Simulation summary

formula  symmetry  method  remark  me* [m₀]
AlO6Sc3  R-3  AM05  -  3.19
CaIInO6  P312  DFT-LDA  -  0.45
ordered ScAl0.5Ga0.5WO6  P-3  DFT (PBEsol)  -  1.41
AsBeNa  P-6m2  DFT (PBEsol)  doubtful  0.38
Lu2Si2O7  P21/c  r2SCAN meta-GGA  -  0.47
ordered AgBTeS0.5Se0.5  C2  r2SCAN meta-GGA  -  0.25
ordered Cd0.2Zn0.8S0.2Se0.8  R3m  DFT-LDA  -  0.08
Br2HfI4Li2  C2/m  AM05  doubtful  1.19
O11Sb2Ti4  C2/m  r2SCAN meta-GGA  -  1.45
CsLiCdSe2  I-4m2  r2SCAN meta-GGA  -  0.22
Al2AsB4P3Sb2  Cm  MVS  doubtful  0.33
Mg3Te7Zn4  R3m  r2SCAN+D3(BJ)  -  0.14
NaCd2InSe3S  Cm  DFT (PBEsol)  -  0.13
Mg3Si2Sr  Pn-3m  HSE06 hybrid DFT  -  0.17
Mg5AsP7  Cm  DFT-LDA  doubtful: the gap is so narrow that the bands may be inverted  0.25
ordered AgAl0.5In0.5Se0.5S1.5  P1  r2SCAN meta-GGA  -  0.18
Al2GaLu2N5  R-3m  HSE06 hybrid DFT  -  0.37
ordered Ga0.2Sc0.4Al0.4N  C2  DFT-LDA  -  1.15
SnGeSe4  P-42c  HISS  -  0.21
Ba3OSe2  P-3m1  r2SCAN meta-GGA  -  0.45
Ba2Ca4HfO8  I4/mmm  AM05  -  0.69
Bi2Li4Sr  R-3m  r2SCAN meta-GGA  -  0.35
Ba3O6Se  R-3  TM  -  0.60
ordered Sr0.5Ca0.5C2N2S2  C2  r2SCAN meta-GGA  doubtful  1.54